| compound | symmetry | theory | result |
|---|---|---|---|
| SnBiSbTe4 | R3m | rev-vdW-DF2 | average volume per atom 33.4 Å³ per atom |
| orthorhombic NaAg₂BiTe₄ | No. 42 | PBEsol | cell length a 9.676 Å; lattice parameter b 9.671 Å; unit-cell parameter c 11.96 Å; D_calc 5.684 g/cc; avg. NN distance rNN 2.789 Å; average distance d_avg from Bi to the 4 nearest atoms 2.883 Å |